Within HSE06 on r2SCAN+rVV10 geometries, Hf0.5Zr0.5O2:Eu (Pca2₁, 12.5% cation-site substitution, 3.12% of O sites vacant for charge balance) (fully relaxed, one Hf14Zr14Eu4O62 SQS, uniform shift-across (SA) switching path through Pbcm, O passing through the cation planes) (remark: 4f levels left out) is found to have a calculated energy band gap (at the transition state) of 4.78 eV.

O interstitial at the a+c mixed threading dislocation core in gallium nitride (GaN) [P63mc, no. 186] (1/3⟨11-23⟩ dislocation on (1-100), line parallel to [0001], energetically preferred core among those found, defect–defect distance along the line 10.4 Å) was studied in r2SCAN (remark: not checked against measurements), where its charge transition level ε(+1/-1) at the dislocation core, relative to the bulk VBM equals 1.58 eV, its charge transition level ε(-1/-2) at the dislocation core, relative to the bulk VBM equals 1.67 eV, its charge transition level ε(+2/+1) in the bulk, relative to the VBM equals 0.99 eV, its charge transition level ε(+1/0) in the bulk, relative to the VBM equals 1.01 eV and its charge transition level ε(0/-2) in the bulk, relative to the VBM equals 2.14 eV.

An ordered monolayer of the sulfonic acid C18H38O3S (R-SO3H → RSO3* + H*, R = octadecyl, H* on a surface anion) on bare wurtzite ZnO(10-10) (3.98 molecules per nm², 2 per cell) was studied in optB88-vdW on rev-vdW-DF2 geometries (remark: this kind of calculation missed its lab check; such changes were mostly too negative), where its work function change upon coating (vacuum level shift, no band bending) equals -0.12 eV.

Within r2SCAN+rVV10 with HSE06 band edges, the point defect Nb_Ge in Ge4Se3S [P-1, no. 2] (ordered alloy, Wyckoff site 2i with 1 S and 2 Se neighbors at an average distance of 2.53 Å, chemical potentials of the pure elements) (remark: not checked against measurements) is found to have a formation energy (EF = Eg/2) of -0.11 eV and a lowest-formation-energy charge state at midgap of 0.00 e.

HfC [Fm-3m] (in shear on (111) along [11-2], other stresses relaxed) was studied in r2SCAN (remark: past the first instability in r2SCAN), where its minimum acoustic wave modulus ρv_min² (21% shear strain) equals 71.8 GPa and its minimum acoustic wave modulus ρv_min² (35% shear strain) equals -16.7 GPa.

SiMe2(NMe2)2 adsorbed on bare MgO(100) (not dissociated, surface concentration 0.71E14 cm-2) was studied in r2SCAN+rVV10 (remark: not checked against measurements), where its adsorption energy (negative if bound) equals -0.97 eV.

hydrolytic Si–Si scission of SiF3-Si(SiH3)2GeH3, a cluster model for SiGe, in water (associative reaction in pure water with 3 more waters included explicitly) was studied in PBE0-D3(BJ)/SMD//B3LYP-D4 (remark: this method missed its lab check), where its Gibbs free energy of the reactant complex relative to the separated reactants at 25 °C equals 27.7 kJ mol⁻¹, its ΔG‡(TS1) vs. separated reactants (Si–O formation + H transfer, 25 °C) equals 55.6 kJ mol⁻¹, its Gibbs free energy change for forming the intermediate adduct from the separated reactants at 25 °C equals 7.4 kJ mol⁻¹, its Gibbs free energy of TS2 (Si–Si cleavage with 2 H transfers) relative to the separated reactants at 25 °C equals 71.8 kJ mol⁻¹ and its relative Gibbs energy of the post-reaction complex (25 °C, separated reactants as zero) equals -64.1 kJ mol⁻¹.

Within transition-state theory on HSE06-D3(BJ)//r2SCAN+rVV10 with a ωB97M-V cluster correction, the reaction N-Si(SiCl3)(NH2)2* + NH3 → N-Si(NH2)3* + SiHCl3 (co-reactant's ligand exchange; following N-H* + Si2Cl6 → N-Si(SiCl3)Cl2* + HCl and then N-Si(SiCl3)Cl2* + NH3 → N-Si(SiCl3)Cl(NH2)* + HCl and then N-Si(SiCl3)Cl(NH2)* + NH3 → N-Si(SiCl3)(NH2)2* + HCl; the grafted Si is bonded to one NH of the surface; SiCl3 = trichlorosilyl) on (0001)-oriented beta-Si3N4 with surface concentrations of 6.0 NH2/nm2 and 6.0 NH/nm2 (simulation cell of area 1.50 nm²) (remark: r2SCAN+rVV10 missed its lab check on barriers) is found to have a log10 k for the surface reaction of the adsorbed reactant (k in s⁻¹, 300 °C) of 5.0 and a log10 k for the surface reaction of the adsorbed reactant (k in s⁻¹, 400 °C) of 5.8.

An ordered monolayer of the thiol C12H26S (R-SH → RS* + ½ H2, R = dodecyl) on adsorbate-free β-phase Mo2N(001) (molecules packed at 5.54 per nm², 1 to a cell) was studied in rev-vdW-DF2 (remark: not checked against measurements; r2SCAN+rVV10's magnetism here may be an artefact; the uncoated surface has a lower, rebuilt form), where its reaction energy per molecule relative to the uncoated surface and gas-phase molecules (negative = favorable) equals -2.92 eV and its reaction energy per unit area relative to the uncoated surface and gas-phase molecules (negative = favorable) equals -16.2 eV/nm².

An O atom (bonded to 2 In and 2 Zn; 3.53 Å from the defect) at an O vacancy (charge +2; the missing O was bonded to 1 In and 2 Zn; nearest metals In at 2.2 Å, Zn at 2.7 Å, Zn at 2.8 Å, Zn at 2.8 Å and Zn at 3.0 Å) in a-InGaZnO (In:Ga:Zn = 5:1:6) was studied in LAK on r2SCAN geometries (remark: such values missed their lab check; a learned potential made the glass; includes a lasting rearrangement of the glass), where its ¹⁷O quadrupole coupling constant (C_Q) equals 2.71 MHz.

Within PBEsol, an isolated Mo adatom at a close-packed step edge of Ag(100) (remark: the adatom is metastable, as it's lower once it enters or rearranges the surface) is found to have a step attachment energy at the ascending step edge, relative to the terrace (negative if bound to the step) of -0.516 eV.

the reaction Rh(CH2CHCH2)(CO)2* → Rh(CO)2* + CH2CHCH2* on Si-terminated MnP-type RhSi(011) (axes b < a < c) precovered with 20.2 Rh per nm² (A = 1.58 nm²) was studied in rev-vdW-DF2 (remark: the surface itself rearranges), where its breaking Rh-C bond distance at the TS equals 2.38 Å, its transition-state imaginary-mode wavenumber with immobile slab atoms, sign dropped equals 76 cm⁻¹, its Bader charge on the adsorbate in the transition state (net) equals -0.44 e and its ZPE correction to Ea,fwd equals -0.03 eV.

the In_n cluster (n = 5) adsorbed on a 1T-phase PtSe2 monolayer (unreacted with the surface) was studied in rev-vdW-DF2 (remark: the same calculation in r2SCAN+rVV10 missed its lab check), where its energy of the non-flat (heaped or upright) geometry referenced to the flat-lying geometry equals 0.47 eV.

Within r2SCAN on HSE06 geometries, interstitial Cu in diamond cubic Si [Fd-3m] (charge 0, spin 1/2, about Td symmetry, nucleus: Cu with 10 Si at 2.42 to 2.76 Å, part of the defect and with the most spin) (remark: transition-metal guests' couplings missed their lab check; probably depends on the cell's size) is found to have an A_iso(⁶³Cu) of 1495 MHz and a ⁶³Cu anisotropic hyperfine constant b (A∥ = a + 2b) of 0.00 MHz.

Within TASK on r2SCAN+rVV10 geometries, a shorted FeCAP made of (001)-oriented Pca21 HfO2 and (0001)-oriented, titanium-terminated TiB2 electrodes (8 cation layers thick, AlB2-type TiB2 strained to match the film, abrupt interfaces, single domain, polarization referenced to cubic fluorite) (remark: not checked against measurements) is found to have an out-of-plane E-field in the film (negative if depolarizing) of -3.5 MV/cm.

Within rev-vdW-DF2, adsorbed Rh(C2H4)2(acac) on rhodium (211) carrying 5.6 CH3/nm² (1.78 nm² cell, acac: acetylacetonate) is found to have an adsorbate net charge from Bader charge analysis of -0.26 e, a work function change upon adsorption, ΔΦ of -0.47 eV and a largest harmonic frequency of the adsorbed species of 3105 cm⁻¹.

the reaction SiH3N(CH3)2* → N(CH3)2* + SiH3* on Ru/Si-terminated CsCl-type RuSi(110) precovered with 2.1 tmm per nm² (0.97 nm² cell, tmm: trimethylenemethane) was studied in harmonic transition-state theory on rev-vdW-DF2 (remark: this method missed its lab check on clean surfaces' barriers; an adsorbed state may be short-lived; it may split as it lands; the layer rearranges into a higher form than its reference, and a lower one may exist; only an estimate, as no saddle converged; may be too fast, as any rise to the separated fragments isn't counted), where its log10 k_fwd (s⁻¹) at 200 °C equals -5.4, its log10 k_fwd (s⁻¹) at 300 °C equals -2.3 and its log10 k_fwd (s⁻¹) at 400 °C equals -0.2.

Within DD-PBE0 on HSE06 geometries, S on O's site next to a vacancy of Hf in monoclinic HfO2 [P21/c] (charge -1, spin 1/2, on the O site with 3 Hf at a mean 2.08 Å, about C1 symmetry) (remark: this charge is never the stable one) is found to have an integrated spin density summed over all Hf sites of 0.02 electrons, an integrated spin density summed over all O sites of 0.36 electrons and an integrated spin density summed over all S sites of 0.62 electrons.

the aqueous cleavage of the In-O bond of [In(OH)3-OSi(OH)3]⁻ (a cluster model of a silicate of In) by H2O2 (keeping its O-O bond) (3 further explicit waters, etchant at 1 mol/L, a path on which the metal first binds the new group) was studied in ωB97M-V/C-PCM//B3LYP-D4 (remark: this method missed its lab check; includes the metal's uptake of water; the metal may hold too few waters; forms with a further bridge, which can be much lower, were left out), where its Gibbs free energy of the reactant complex relative to the separated reactants at 25 °C equals -21.8 kJ mol⁻¹, its relative Gibbs energy of TS1 (In-O formation, 25 °C, separated reactants taken as zero) equals -12.7 kJ mol⁻¹, its free energy of intermediate 1 (bond not yet cleaved, new ligand other than water bound to the metal) at 25 °C with respect to the separated reactants equals -19.8 kJ mol⁻¹, its Gibbs free energy of TS2 (2 H transfers) relative to the separated reactants at 25 °C equals 6.9 kJ mol⁻¹ and its ΔG of the second intermediate vs. separated reactants (bond intact, new ligand other than H2O on the metal, 25 °C) equals -1.6 kJ mol⁻¹.

An O atom (bonded to 3 In; 2.53 Å from the defect) at interstitial H (charge -1; as H on metal; nearest metals In at 1.7 Å, In at 2.0 Å, In at 3.1 Å, In at 3.5 Å and Ga at 3.7 Å) in a-InGaZnO (In:Ga:Zn = 10:1:1) was studied in r2SCAN (remark: not checked against measurements; a learned potential made the glass; usually not the lowest form at this charge; without the cell's charged background, about 0.2 eV higher per unit of positive charge; with the core hole its sign may differ), where its initial-state O 1s core-level binding energy shift relative to the O average in the defect-free film equals -0.74 eV and its O 1s binding energy shift in the initial-state approximation, relative to the same atom without the defect equals -0.23 eV.

Within a mean-field microkinetic model on r2SCAN+rVV10//rev-vdW-DF2 (worse than guessing on published processes), thermal ALD of TiSi2 on silicon-terminated TiSi2(111) (C54 structure) with Ti(N(CH3)2)4 as the titanium precursor followed by SiH2I2 as the co-reactant (doses: 10 Pa for 2 s then 100 Pa for 10 s, with 5 s purges) (remark: this model missed its lab check; growth from the precursor alone may be false; the model has no sink for the precursor's carbon, so any that stays limits growth; some by-products' volatility is assumed; saturation is unsure, as dense layers rebuild the surface; no growth of TiSi2, with solid SiC favoured; that may be false, as this functional puts deposition too far uphill; the precursor alone deposits more if its residues can form a compound) is found to have a net number of Si atoms deposited per unit area per cycle at 300 °C of 0.00 atoms/nm² and a net number of Si atoms deposited per unit area per cycle at 400 °C of 0.00 atoms/nm².

Within RPBE//r2SCAN+rVV10, the reaction Zr(OCH3)4* → Zr vacancy + Zr(OCH3)4(g) at a top Zr atom (originally bonded to 6 F) on amorphous-phase ZrF4 (cell area 1.39 nm²) (remark: not checked against measurements; a state may be metastable; one site of one small amorphous model) is found to have a desorption energy (E_des) of the etch product of 0.86 eV.

an O vacancy with added F near the interface of amorphous Al2O3 on SnO(001) (2.7 Å deep in SnO, measured from interface 1) was studied in HSE06+D3(BJ) (remark: one site in one model; includes a wider rearrangement of the stack; a lower state of another sort isn't counted; not checked against measurements), where its ΔE_rxn for passivation at EF = (EC + EV)/2 of SnO (molecular F2 reservoir, negative = exothermic) equals -2.78 eV and its energy of passivation by HF with release of 1/2 H2 (exothermic if negative), Fermi level at mid-gap of SnO equals 0.12 eV.

Ge on Zr's site next to Ge on Zr's site in monoclinic ZrO2 [P21/c] (charge +1, spin 1/2, about Ci symmetry, nucleus: Ge with 5 O at 1.82 to 1.96 Å, part of the defect, 1.85 Å from the atom with the most spin, mean of 2 alike) was studied in HSE06, where its Voronoi spin population of the atom equals -0.009 electrons, its s contribution to the site's PAW-sphere spin magnetisation equals -0.004 electrons, its atomic p spin population ρp (PAW sphere) equals -0.006 electrons and its d-orbital spin population in the atom's PAW sphere equals -0.001 electrons.